[r2SCAN on r2SCAN+rVV10 geometries] bare Mo(110), surface Mo atom (bonded to H and 10 Mo; level with the adsorbate-free surface's top heavy atom; one of 4 alike) beside reacted SiH3(NMe2) (split into C2H6NSi (on Mo) and 3 × H (on Mo)), coverage 0.89 per nm² (remark: other products may be lower): ground-state Bader charge of Mo = 0.07 e, final-state Bader charge of Mo, including the core-hole charge = -0.37 e